DFT results

Calculations on Na5V2N2F10 (P-1) with r2SCAN+U yield a volumetric mass density of 2.55 g cm⁻³ and an energy relative to the most stable decomposition products of 110 meV atom⁻¹.
With DFT-PBE, we obtain for TiCoSi (Pnma, no. 62) a volumetric mass density of 5.73 g cm⁻³, a cohesive energy of the solid of 5.77 eV atom⁻¹ and a D(EF) of 0.92 per eV per atom.
With DFT-r2SCAN, we obtain for KLaTcO₄ (C2/m, no. 12) a volumetric mass density of 5.71 g cm⁻³, an energy relative to the most stable decomposition products of -56 meV atom⁻¹ and a cohesive energy of the solid of 5.71 eV atom⁻¹.
With DFT-r2SCAN, we obtain for U₂TiO₆ (Ccce, no. 68) a volumetric mass density of 8.99 g cm⁻³ and a cohesive energy of the solid of 7.16 eV atom⁻¹.
With DFT-r2SCAN, we obtain for ScNiIrGa₄ (P4/mmm, no. 123) a volumetric mass density of 9.03 g cm⁻³, a cohesive energy of the solid of 4.51 eV atom⁻¹ and a D(EF) of 0.258 per eV per atom.
Calculations on NiIr₅Si₄ (P3̄m1, no. 164) with DFT-r2SCAN yield a volumetric mass density of 13.65 g cm⁻³, an energy relative to the most stable decomposition products of 27 meV atom⁻¹, a cohesive energy of the solid of 6.53 eV atom⁻¹ and a D(EF) of 0.18 per eV per atom.
Calculations on Cu2Ni3O5 (C2/c) with DFT-r2SCAN yield a volumetric mass density of 6.82 g cm⁻³ and a cohesive energy of the solid of 4.57 eV atom⁻¹.
With DFT-r2SCAN, we obtain for WMnP (Pnma, no. 62) a volumetric mass density of 11.90 g cm⁻³, an energy relative to the most stable decomposition products of 109 meV atom⁻¹, a cohesive energy of the solid of 5.17 eV atom⁻¹ and a D(EF) of 0.63 per eV per atom.
With r2SCAN+rVV10, we obtain for CuScS₂ (P3m1, no. 156) a volumetric mass density of 4.00 g cm⁻³, an energy relative to the most stable decomposition products of -30 meV atom⁻¹ and a cohesive energy of the solid of 5.13 eV atom⁻¹.
With DFT-PBE, we obtain for Ca₇As₃ (P6₃mc, no. 186) a volumetric mass density of 2.80 g cm⁻³, an energy relative to the most stable decomposition products of 46 meV atom⁻¹ and a cohesive energy of the solid of 3.07 eV atom⁻¹.
Calculations on orthorhombic CoTe₂ (Pnnm, no. 58) with r2SCAN+rVV10 yield a volumetric mass density of 7.90 g cm⁻³, a cohesive energy of the solid of 3.53 eV atom⁻¹ and a D(EF) of 0.26 per eV per atom. When CoTe2 (Pnnm) is measured, the density is 8 g/cm³ (marcasite, from X-ray cell) and the cohesive energy is 3.1 eV per atom (marcasite, atomization enthalpy at 298 K, emf cell).
Calculations on K4TlI5 (I4/m) with r2SCAN+rVV10 yield a volumetric mass density of 3.86 g cm⁻³, an energy relative to the most stable decomposition products of 4 meV atom⁻¹ and a cohesive energy of the solid of 2.83 eV atom⁻¹.
Calculations on LaPt₂Tl (Pmma, no. 51) with DFT-r2SCAN yield a volumetric mass density of 13.27 g cm⁻³, an energy relative to the most stable decomposition products of 24 meV atom⁻¹, a cohesive energy of the solid of 5.21 eV atom⁻¹ and a D(EF) of 0.45 per eV per atom.
With DFT-r2SCAN, we obtain for ScMnCo₂Si₂ (Pmn2₁, no. 31) a volumetric mass density of 5.68 g cm⁻³, an energy relative to the most stable decomposition products of 40 meV atom⁻¹, a cohesive energy of the solid of 4.92 eV atom⁻¹ and a D(EF) of 0.34 per eV per atom.
With DFT-r2SCAN, we obtain for LiMn₃Pt (P2₁2₁2₁, no. 19) a volumetric mass density of 8.33 g cm⁻³, a cohesive energy of the solid of 3.69 eV atom⁻¹ and a D(EF) of 0.514 per eV per atom.
Calculations on Sc2Tl (P63/mmc) with DFT-PBE yield a volumetric mass density of 6.96 g cm⁻³, a cohesive energy of the solid of 3.69 eV atom⁻¹ and a D(EF) of 1.18 per eV per atom.
Calculations on Ti₆AlGe (P6̄m2, no. 187) with DFT-r2SCAN yield a volumetric mass density of 4.95 g cm⁻³, an energy relative to the most stable decomposition products of 33 meV atom⁻¹, a cohesive energy of the solid of 4.81 eV atom⁻¹ and a D(EF) of 0.61 per eV per atom.
Calculations on CsAgPO₄ (Cmme, no. 67) with DFT-r2SCAN yield a volumetric mass density of 4.55 g cm⁻³, an energy relative to the most stable decomposition products of 13 meV atom⁻¹ and a cohesive energy of the solid of 4.41 eV atom⁻¹.
With DFT-r2SCAN, we obtain for Sr2MgGe2 (P4/mbm) (no spin) a volumetric mass density of 4.15 g cm⁻³, a cohesive energy of the solid of 3.14 eV atom⁻¹ and a D(EF) of 0.68 per eV per atom.
Calculations on Ru₂TaSn (Fm3̄m, no. 225) with DFT-PBE yield a volumetric mass density of 12.77 g cm⁻³, an energy relative to the most stable decomposition products of -8 meV atom⁻¹, a cohesive energy of the solid of 6.44 eV atom⁻¹ and a D(EF) of 1.23 per eV per atom.
Calculations on NaCl-type GdBi with DFT-r2SCAN yield a volumetric mass density of 9.36 g cm⁻³, an energy relative to the most stable decomposition products of -225 meV atom⁻¹, a cohesive energy of the solid of 4.24 eV atom⁻¹ and a D(EF) of 0.11 per eV per atom.
With DFT-r2SCAN, we obtain for NaCaVO4 (Cmcm) a volumetric mass density of 3.05 g cm⁻³ and a cohesive energy of the solid of 5.59 eV atom⁻¹.
Calculations on Rb₃Hg₄F₁₂ (Im3̄m, no. 229) with DFT-r2SCAN yield a volumetric mass density of 5.98 g cm⁻³, an energy relative to the most stable decomposition products of -3 meV atom⁻¹, a cohesive energy of the solid of 2.77 eV atom⁻¹ and a D(EF) of 0.27 per eV per atom.
With r2SCAN+rVV10, we obtain for Tl₂In₄O₇ (P3̄, no. 147) a volumetric mass density of 7.97 g cm⁻³, an energy relative to the most stable decomposition products of 79 meV atom⁻¹ and a cohesive energy of the solid of 4.26 eV atom⁻¹.